Na2LaBiS4 [No. 10] / DFT (r2SCAN) / mean Na-site bond distance (CN = 6): 2.960 Å
NaHBrI [No. 6] / DFT (r2SCAN) / mean Na-site bond distance (CN = 6): 3.214 Å